[PBEsol on rescaled r2SCAN geometries] vanadium disilicide (VSi2) (No. 180), suspended 0.82 nm diameter [0001]-oriented nanowire, 27-atom V9Si18 repeat unit (remark: this method missed its lab check on elements' work functions): work function = 4.35 eV